{"formula": "V3Mn2ReCo3Pt3", "sg": "P-1", "case": "-0.75% biaxial strain in the (100) plane", "xc": "r2SCAN", "remark": "doubtful", "electronic density of states near the Fermi level (within about 0.4 eV) [states/eV per atom]": 0.703, "DOS spin polarization near EF [%]": -36.93, "maximum atom-resolved spin moment [μ_B]": 3.525, "E_strained − E_unstrained [meV per atom]": 1.776, "⟨σ∥⟩ (tension positive) [GPa]": -2.942}
{"formula": "Fr2CuCl5", "sg": "P4/mmm", "case": "+1.5% biaxial strain in the (001) plane", "xc": "r2SCAN", "remark": "doubtful: the k-mesh, or the interpolation on it, may be too coarse", "maximum atom-resolved spin moment [μ_B]": 0.542}